Calculated properties

BaMnFeP2 in I-4m2, (100) surface, 7.6 Å film by HSE -> density of states N(E) averaged over approximately EF ± 0.2 eV 0.304 states/eV per atom, spin polarization P close to the Fermi level 57.17 %, largest single-site spin moment (m_max) 3.835 μB
Ni2VGe in P21/m, No. 11, (010) surface plane, film thickness 7.6 Å by r²SCAN -> density of states N(E) averaged over approximately EF ± 0.2 eV 0.745 states/eV per atom
Pt2Hf in I4/mmm, No. 139 by HSE -> density of states N(E) averaged over approximately EF ± 0.2 eV 0.430 states/eV per atom, mean Fermi speed 5.191 10⁵ m/s
Al3Fe4, (001) film, thickness ≈ 10 Å, indexed as {100} in the underlying cubic cell, In substituted for the outermost Al by GGA-PBEsol -> density of states N(E) averaged over approximately EF ± 0.2 eV 0.737 states/eV per atom, spin polarization P close to the Fermi level -29.02 %, largest single-site spin moment (m_max) 2.312 μB